DFT results

Within HSE, an N vacancy near the interface of SiO2 on GaN(1-100) (0.5 Å into the GaN from interface 1, at a site bonded to 3 Ga + 1 Si) (remark: one site in one model; this method missed its lab check) is found to have an isotropic Ga-69 hyperfine coupling of the atom with the most spin (charge state +2) of 1660.1 MHz.
Within HSE, an O-vacancy–2H complex near the interface of a HfO2 overlayer on GaN(0001) (depth 0.8 Å in a-HfO2 from interface 1 with the Ga face (0001) of GaN) (remark: one site in one model; the passivant doesn't stay bonded at the defect; this method missed its lab check) is found to have an isotropic Ga-69 hyperfine coupling of the atom with the most spin (charge state +3) of 904.5 MHz.